formula	symmetry	system	functional	result	experiment
O$_4$TiV	P2$_1$/m	-	GGA-PBEsol	lattice constant a 5.821 Å; lattice constant b 3.664 Å; lattice constant c 8.943 Å	-
Cl$_6$MnNa$_2$Pb	R3	bromine-for-chlorine substitution (site 1 of 2), 1 in 24	r2SCAN meta-GGA	lattice constant a 6.926 Å; lattice constant c 18.68 Å; mean distance from the doped site to its 4 nearest neighbours 2.887 Å; change in volume per atom 0.668 %	-
MoO2F2	Cmcm	-	r2SCAN+rVV10	lattice constant a 5.505 Å; lattice constant b 5.584 Å; lattice constant c 8.129 Å; density 4.412 g/cm³; mean distance to the nearest neighbour 1.774 Å; mean distance from Mo to its 6 nearest neighbours 1.935 Å	MoO2F2 (phase not stated): density = 3.494 g/cm³ (298 K)
Mg2PN3	Cmc21	Cd substituting for P, 12.5% Cd	r2SCAN meta-GGA	lattice constant a 9.820 Å; lattice constant b 5.678 Å; lattice constant c 4.822 Å; mean distance from the doped site to its 4 nearest neighbours 2.093 Å; change in volume per atom 3.915 %	-
Hf$_5$Si$_3$	P6$_3$/mcm	aluminum-for-hafnium substitution (8-fold site), 1 in 20	GGA-PBEsol	lattice constant a 7.794 Å; lattice constant c 5.424 Å; mean distance from the doped site to its 8 nearest neighbours 2.738 Å; change in volume per atom -0.887 %	-
AuHf$_2$Pt	P2$_1$/m	-	r2SCAN meta-GGA	lattice constant a 5.505 Å; lattice constant b 4.319 Å; lattice constant c 6.883 Å; density 16.12 g/cm³; mean distance to the nearest neighbour 2.763 Å; β of the conventional cell 109.4 °	-
Al$_2$In$_3$NP$_4$	Cm	-	r2SCAN meta-GGA	lattice constant a 6.722 Å; lattice constant b 19.56 Å; lattice constant c 3.932 Å	-
AuSn$_3$Sr$_2$Zn$_4$	P$\bar{4}$m2	-	r2SCAN meta-GGA	lattice constant a 4.514 Å; lattice constant c 11.33 Å	-